DFT results

Q: What does r²SCAN molecular dynamics give for the recoil ejection of GeF2 from the surface of initially bare Ge(100), with buckled dimers (p(2×2)), then modified (added HF: 6.3 per nm²) (kick along the outward normal to the group GeF2 as a whole, which has 2 Ge-Ge bonds to the surface and whose Ge lies 3.38 Å below the highest atom, 1.28 nm² cell at 0 K, one trajectory after a recoil of 3.928 eV)?
A: The Δz(GeF<sub>2</sub>, t = 20.8 fs) is 0.530 Å, the Δz(GeF<sub>2</sub>, t = 43.3 fs) is 1.01 Å, the Δz(GeF<sub>2</sub>, t = 76.3 fs) is 1.51 Å, the Δz(GeF<sub>2</sub>, t = 142.3 fs) is 2.00 Å, the Δz(GeF<sub>2</sub>, t = 239.8 fs) is 2.51 Å and the Δz(GeF<sub>2</sub>, t = 314.8 fs) is 3.01 Å.